Within r2SCAN+rVV10, an S atom (bonded to 4 F) of intact adsorbed SF4 on a-HfO2 (6.7 OH/nm²) (coverage 0.84 × 10¹⁴ cm⁻²) (remark: one small patch, and a learned potential made the glass) is found to have a min. S-F bond distance of 1.57 angstrom, a maximum S–F bond length of 1.85 angstrom and a vertical distance above the highest heavy atom of the adsorbate-free surface of -1.3 angstrom.